DFT results

rev-vdW-DF2 gives hfac* + CH₃OH* → Hhfac* + CH₃O* on Ir(100) (Hhfac: hexafluoroacetylacetone (enol), hfac: hexafluoroacetylacetonate) (remark: this method missed its lab check) a ΔE‡ from the separately adsorbed reactants of 0.36 eV.